First-principles data

Compound	Symmetry	System	Theory	Remark	Result
dimerized Si(100)-(2×1) surface saturated with one H atom per dimer atom	-	reaction [C4H9O3P]H* + HfCl4 → [C4H9O3P]HfCl3* + HCl at a full inhibitor layer of butylphosphonic acid (bound by BuPO3H2 + H* → PC4H10O3* + H2; 5.1 per nm²), less one molecule per cell,, in-plane cell area 1.18 nm²	rev-vdW-DF2//r²SCAN+rVV10	not checked against measurements	reaction energy (from the separated reactants to the separated products) 0.55 eV
Ru(CH3)(CO)(ads) → Ru(CO)(ads) + CH3(ads) on Ru(0001)	-	-	rev-vdW-DF2	this method missed its lab check	activation barrier from the adsorbed reactant 0.49 eV
alpha-quartz SiO2	-	interstitial Fe atom, M_tot = 4 μ_B at q = 0, M_tot = 3 μ_B at q = -1	HISS	this method missed its lab check	transition level above valence band (0/-1) 7.47 eV; transition level below conduction band (0/-1) 1.50 eV
one W ad-atom on W(110) covered by 1.0 ML of pseudomorphic Au	-	-	RPBE	the same calculation in r2SCAN+rVV10 missed its lab check on metal adatoms; the adatom is metastable, as it's lower once it enters or rearranges the surface; functionals disagree on its spin; the added element's arrangement is assumed	adsorption energy from the free atom (negative if bound) -2.839 eV
CuAl	C2/m	F substituting for Al in an off-center position, Al 2d site, unit cell with β = 125°	PBEsol + defect scattering theory	not checked against measurements	residual resistivity in the dilute limit (averaged over directions) 17.5 μΩ cm per at.%
*SiH3CH3 → *SiH2CH3 + *H on t-WSi2(112) (tetragonal phase, Si-terminated)	-	-	harmonic transition-state theory on optB88-vdW//rev-vdW-DF2	the same calculation in rev-vdW-DF2 missed its lab check on barriers	log10 of the forward rate constant in s⁻¹ (200 °C) 7.9; log10 of the forward rate constant in s⁻¹ (300 °C) 8.5; log10 of the forward rate constant in s⁻¹ (400 °C) 8.9; log10 of the backward rate constant in s⁻¹ (300 °C, per site at unit coverages) -0.5; log10 of the reaction probability per collision from the gas (300 °C) -3.1
hydroxylated (-111) surface of monoclinic ZrO2 with 4.5 bridging OH groups per nm²	-	C atom (bonded to 2 C and O) of intact adsorbed hexafluoroacetylacetone (enol), coverage 0.75 × 10¹⁴ cm⁻²	HSE06 ΔSCF on r²SCAN+rVV10 geometries	its lab check passed, but had no case like this; at best metastable, as a reacted form is lower; a bond of the surface opens	core-level C 1s binding energy (from the vacuum level of the adsorbate-free surface, calibrated to one measured line) 292.09 eV
the reaction H2* → 2 H* on Mo(110) precovered with 7.1 CO per nm²	-	1.12 nm² cell	r²SCAN+rVV10//rev-vdW-DF2	the same calculation in rev-vdW-DF2 missed its lab check on clean surfaces' barriers	activation barrier from the adsorbed reactant 0.15 eV; reverse activation barrier from the separately adsorbed products 1.12 eV; energy of the transition state relative to the gas-phase reactant -0.18 eV; energy of the transition state less that on the clean surface, both relative to the gas 0.27 eV
RuAl	Pm-3m	randomly placed interstitial O atoms, 2.8 per 100 lattice sites	DFT (PBEsol)	-	density of states at the Fermi level 0.75 states/(eV atom)
IrO2	P42/mnm	Al atom occupying an Ir lattice site	DFT (r2SCAN)	-	Bader charge of Al 2.60 e; magnetic moment of Al 0.0 μB; relaxation volume -5.2 Å³; shortest Al-O distance 1.92 Å
In(NH2)2 + Cl⁻ channel of DEA to gaseous InCl(NH2)2	-	-	r²SCAN-D4//ωB97X-D3(BJ)	not checked against measurements	thermochemical threshold energy at 0 K 0.38 eV
N-for-O substitution in amorphous In-Ga oxide with 3 In to every 1 Ga	-	relative to half a molecule each of N2 and O2, electron chemical potential at the CBM, O site with original nearest neighbours Ga at 1.84, 1.88 Å and In at 2.18 Å	HSE06 (relaxed in HSE06)	a learned potential made the glass; not checked against measurements, and a related check on crystals missed; one site in one model	formation energy (charge +1) 5.10 eV; formation energy (charge 0) 4.78 eV; formation energy (charge -1) 4.15 eV